DFT results

[r2SCAN+rVV10] monoclinic PtTeSe4 in C2/m, monoclinic: ΔEf = -0.16 eV per atom
[mBEEF] orthorhombic WRuIrCu in Pmmm, orthorhombic: volume per atom = 13.5 Å³ per atom
[r2SCAN] monoclinic ordered Mg0.2Zn0.8Se0.6Te0.4 in Cm, monoclinic, -2% (001) biaxial strain: volume per atom = 25.2 Å³ per atom
[TPSS] CuYTe2 in R3m (remark: doubtful: it includes the strain energy of another functional's geometry): ΔEf = -0.63 eV per atom
[r2SCAN] rhombohedral ordered Sr0.25Ba0.75S in R-3m, rhombohedral: εs = 12.5
[MACE-MPA-0+D3(BJ) (machine-learned potential)] ScYAl2N4 in P2/m: VRH shear modulus G = 133.4 GPa, Young's modulus (Voigt–Reuss–Hill average) = 333.6 GPa, isotropic Poisson ratio (VRH) = 0.250, longitudinal sound velocity vl (polycrystalline) = 9.106 km s⁻¹, S-wave velocity of the polycrystalline material = 5.257 km s⁻¹, θD^el = 793.9 K
[PBEsol] MoRu4Co in R3, -0.8% biaxial strain in the (0001) plane: electronic density of states near the Fermi level (within about 0.2 eV) = 1.186 states/eV per atom, strain energy per atom = 3.287 meV per atom, average in-plane stress (tensile positive) = -5.161 GPa
[MS1] cubic TiPtSi in F-43m, cubic: ΔEf = -0.98 eV per atom